DFT results

1. amorphous Al2O3 surface at a coverage of 7.2 OH per nm², C atom (in a molecule with no bond to the surface; bonded to H, N and 2 C; one of 2 alike) of intact adsorbed SiH3(NiPr2), surface coverage 0.90 nm⁻²: r2SCAN on r2SCAN+rVV10 geometries (remark: one small patch, and a learned potential made the glass; the surface is metastable, as it has a lower form) atoms-in-molecules (AIM) charge on C in the ground state 0.34 e, q_Bader(C) with the core hole (hole charge included) -0.73 e, screening electrons gained by the adsorbate with the core hole (Bader count, which overstates charge transfer) 0.07, peak-to-peak variation of the initial-state carbon 1s shift among like atoms 0.05 eV